formula; system; functional; remark; C_Q (e²qQ/h) of ⁶⁷Zn [MHz]
amorphous InGaZnO4 of low density (4.75 g/cm³); Zn atom (bonded to 4 O at 1.90 to 2.10 Å), defect-free, quenched sample 1; LAK on r2SCAN geometries; "such values missed their lab check; a learned potential made the glass"; 26.9